Calculated properties

Ag2GaZr (Cmcm, No. 63), non-spin-polarized by DFT-r2SCAN -> density 8.36 g/cm³, cohesive energy 3.82 eV/atom, states at Fermi level 0.392 per eV per atom
S11Sc7Zr2 (C2/m, No. 12) by r2SCAN+rVV10 -> density 3.73 g/cm³, energy above competing phases 17 meV/atom, cohesive energy 5.92 eV/atom, states at Fermi level 0.35 per eV per atom
WMo2N3 (P4/mmm) by DFT-r2SCAN -> density 10.09 g/cm³, energy above competing phases 72 meV/atom, cohesive energy 6.06 eV/atom, states at Fermi level 0.34 per eV per atom
half-Heusler BiHfIr by DFT-r2SCAN -> density 14.57 g/cm³, energy above competing phases -3 meV/atom, cohesive energy 5.96 eV/atom, states at Fermi level 0.00 per eV per atom
dichromium pentoxide (Pmmn, No. 59) by r2SCAN+U -> density 3.30 g/cm³, energy above competing phases 78 meV/atom
TaFeAl2 (P3m1) by DFT-r2SCAN -> density 8.27 g/cm³, energy above competing phases 147 meV/atom, cohesive energy 5.14 eV/atom, states at Fermi level 0.48 per eV per atom
Ba2FeN3Sr (P21/m, No. 11) by DFT-r2SCAN -> density 5.09 g/cm³, energy above competing phases 13 meV/atom, cohesive energy 4.31 eV/atom
Ca3TiO5 (C2/m) by DFT-r2SCAN -> density 3.33 g/cm³, energy above competing phases 91 meV/atom, cohesive energy 6.05 eV/atom